crystal, space group, system, functional, remark, result, expt.
CoCuAl2, P4/mmm, "(110) surface, 8.1 Å film", GGA-PBEsol, -, surface energy 1.78 J/m², -
L12 Fe₃Pt, -, "(111)-oriented surface, 8.5 Å thick", WC, doubtful: it includes the strain energy of another functional's geometry, surface energy 2.22 J/m², -
WSiC₂, P3m1, "neutral antisite silicon on the carbon sublattice (Si_C) (next to 4 Si), cell size N_atoms = 32", r²SCAN, -, mean outward shift of the defect site's first shell of neighbours 0.300 Å; largest shift of a host atom 0.568 Å, -
rock-salt MgS, -, "(001)-oriented surface, 15.7 Å thick", r²SCAN, doubtful: it includes the strain energy of another functional's geometry, surface energy 0.51 J/m², -
HfTe₂, P3̄m1, -, r²SCAN+rVV10, -, density of states within about 0.4 eV of the Fermi level 0.220 states/eV per atom, -
MgZnO₂, P3m1, "copper on the zinc site (Cu_Zn) (site 1 of 2), 1-in-8 replacement", GGA-PBEsol, -, net spin moment of the cell 1.001 μB; largest spin moment on one atom 0.567 μB, -
Ga₆TeSe₂S₃, -, atomically thin sheet, HSE, doubtful, ionization energy 6.18 eV, -
GaAl₂PSb₂, Cm, -, GGA-PBEsol, -, volume 25.7 Å³ per atom, -
hcp Co, -, -, GGA-PBE, -, density of states within about 0.4 eV of the Fermi level 0.892 states/eV per atom; spin polarisation near the Fermi level -58.16 %; largest spin moment on one atom 1.693 μB, "ordered moment = 1.72 μB (for Co, 0 K, neutron diffraction)"
BN, Fmm2, "atomically thin sheet, 3 monolayers", rev-vdW-DF2, -, cleavage energy 0.37 J/m², -
MgZnI₄, P2/m, -, PET-OMAD-S+D3(BJ) (machine-learned potential), -, formation energy -1.11 eV per atom, -
Mg2SnZn3S3Se3, P31m, "(10-10) surface, 6.0 Å film", HSE06@PBE, -, theoretical smallest direct gap 2.156 eV, -
Ta₂AsP, P6̄m2, "(112̄0)-oriented surface, 6.6 Å thick", r²SCAN, -, electron affinity 4.44 eV, -
CoPt, C2/m, -, MEAM (force field), without LO-TO splitting, highest zone-center phonon 228 cm⁻¹, -
Be₂B, -, "(111)-cut slab, thickness ~11 Å, Ti replacing the outermost Be atoms", GGA-PBE, -, theoretical band gap 0.00 eV, -
FeCo2, I4/mmm, "(001) surface, 21.3 Å film", GGA-PBE, -, magnetic moment 1.91 μB per atom, -